Simulation summary

With scalar-relativistic r²SCAN, we obtain for a free pair of neutral sulfur and scandium atoms (lowest electronic state located, positive if the negative end points away from Sc) a dipole moment at a separation of 0.45 Å of 6.46 D, a dipole moment at a separation of 0.5 Å of 6.36 D, a dipole moment at a separation of 0.6 Å of 3.88 D, a dipole moment at a separation of 0.7 Å of 2.58 D, a dipole moment at a separation of 0.8 Å of 1.45 D and a dipole moment at a separation of 0.9 Å of 1.62 D.

Calculations on gaseous Rh2(C11H19N2)4 (C11H19N2 has SMILES CC(C)(C)c1cc(C(C)(C)C)[n-]n1) (from the crystal with space group C2/c, 2 formula units per primitive cell) with rev-vdW-DF2 yield a total dipole moment of 0.00 D, a lowest harmonic frequency of 24 1/cm, a mean Rh–N bond distance of 2.060 Å and a mean bridged Rh-Rh distance of 2.314 Å.

With ωB97M-V without VV10//ωB97X-D3(BJ), we obtain for gaseous CuS (name: copper monosulfide) a total dipole moment of 4.43 D.

With ωB97M-V without VV10//ωB97X-D3(BJ), we obtain for gaseous HfCl2(OtBu) (name: (tert-butoxo)dichlorohafnium) a total dipole moment of 3.57 D.